First-principles data

amorphous HfO2 with 6.7 OH per nm², reaction O-[C6H11]* + MoO2Cl2 → O-MoOCl2(O[C6H11])* at a full inhibitor layer of 3-hexyne (bound by hexyne + H* → C6H11*; 2.5 per nm²), less one molecule per cell,, 1.19 nm² cell, gas at 10 Pa by transition-state theory on HSE06-D3(BJ)//r2SCAN+rVV10 (remark: not checked against measurements; from a constrained structure, not a true saddle; one patch of a glass that a learned potential made; with estimated vibrations) → log10 of the rate constant of the reaction from the adsorbed state in s⁻¹ (400 °C) -0.4